Simulation summary

Compound	Space group	System	Method	Remark	Result
the product complex of the gas-phase ligand exchange InF3 + SiH2I2 → InF2I + SiH2FI	-	singlet	ωB97X-D3(BJ)	-	In-F distance (bond that the reaction breaks) 4.03 Å; In-F Mayer bond order (bond that the reaction breaks) 0.00; Si-I distance (bond that the reaction breaks) 5.66 Å; Si-I Mayer bond order (bond that the reaction breaks) 0.00; In-I distance (bond that the reaction forms) 2.59 Å; In-I Mayer bond order (bond that the reaction forms) 1.09
reaction Ru(Me-amd)2(CO)2* → Ru(Me-amd)2(CO)* + CO* on Ru(0001) precovered with 5.7 NH per nm²	-	1.59 nm² cell, Me-amd: N,N'-dimethylacetamidinate	harmonic transition-state theory on r²SCAN+rVV10//rev-vdW-DF2	the same calculation in rev-vdW-DF2 missed its lab check on clean surfaces' barriers; may be too fast, as any rise to the separated fragments isn't counted	log10 of the forward rate constant in s⁻¹ (200 °C) 10.9; log10 of the forward rate constant in s⁻¹ (300 °C) 11.3; log10 of the forward rate constant in s⁻¹ (400 °C) 11.6; log10 of the reaction probability per collision from the gas (300 °C, if the layer doesn't block it) 0.0
hexagonal Os	P6_3/mmc	vacancy-mediated Be diffusion, occupying the Os lattice site, associated with a missing Os atom	DFT-r2SCAN	-	Bader charge of Be (in the lowest state) 1.54 e; magnetic moment of Be (in the lowest state) 0 μB; relaxation volume (in the lowest state) -6.9 Å³; shortest Be-Os distance (in the lowest state) 2.65 Å
sapphire (Al2O3)	-	complex formed by a C-on-O substitution and a La-on-Al substitution, charge -1, spin 1/2, about C1 symmetry, nucleus: O with 3 Al at 1.80 to 1.93 Å and 1 La at 2.19 Å, 4.26 Å from the atom with the most spin	r²SCAN on HSE06 geometries	-	quadrupole coupling eQVzz/h of ¹⁷O 3.52 MHz; net spin on the atom (in its Voronoi cell) 0.015 electrons
anatase TiO2	I41/amd	Co on Ti's site, net spin 4 μB at charge -1 and 3 μB at charge -2	HISS + one-dimensional multiphonon theory with HSE06 coupling	the host also self-traps holes; other routes probably dominate; such values missed their lab check badly, and real capture can be far faster	direct multiphonon capture cross-section at 300 K (hole capture at charge -2) 4.7e-21 cm²
cubic C1 Si1	F-43m	Ti on Si's site at the C core of the 30° Shockley partial, Burgers vector 1/6⟨112⟩, line along ⟨110⟩, glide plane (111), core structure: glide set, with its core atoms paired along the line, one defect per 12.3 Å of line	DFT-r2SCAN	this method missed its lab check in Si	binding energy to the dislocation (positive if they attract, charge 0) 0.75 eV
rhombohedral perovskite LaAlO3	-	Mo in an interstitial position	DD-RSH-CAM	-	distance from the Mo atom to its nearest neighbour, O (charge +2) 2.02 Å; distance from the Mo atom to its nearest neighbour, O (charge +1) 2.05 Å; distance from the Mo atom to its nearest neighbour, O (charge 0) 2.13 Å; distance from the Mo atom to its nearest neighbour, O (charge -1) 2.14 Å; distance from the Mo atom to its nearest neighbour, O (charge -2) 2.21 Å
amorphous InGaO_x (In/Ga = 2/1)	-	O atom (bonded to 1 In and 2 Ga; 2.50 Å from the defect) at interstitial H (charge -1; as H on metal; nearest metals Ga at 1.7 Å, In at 2.2 Å, In at 2.8 Å, Ga at 2.9 Å and Ga at 3.1 Å)	LAK on r²SCAN geometries	such values missed their lab check; a learned potential made the glass; the structure isn't a minimum in HSE06; usually not the lowest form at this charge	quadrupole coupling C_Q of ¹⁷O 3.87 MHz